Calculated properties

Task: estimate the RPBE//rev-vdW-DF2 result for MoO(C2H4)Cl3(ads) → MoOCl3(ads) + C2H4(ads) on Mo(110) (remark: this method puts whole depositions too far uphill).
Answer: reaction energy (each species adsorbed separately) -0.59 eV

Q: What does RPBE//rev-vdW-DF2 give for the reaction Ru(Me-amd)2(CO)* → Ru(Me-amd)2* + CO* on Ru(0001) (Me-amd: N,N'-dimethylacetamidinate) (remark: this method puts whole depositions too far uphill)?
A: The reaction energy (each species adsorbed separately) is -0.30 eV.